DFT results

Rh7Zn5B3 [Pmma] / DFT-r2SCAN / 4d-projected local density of states at the Fermi level per eV per rhodium atom 0.40 / 3d-projected local density of states at the Fermi level per eV per zinc atom 0.011 / 2p-projected local density of states at the Fermi level per eV per boron atom 0.14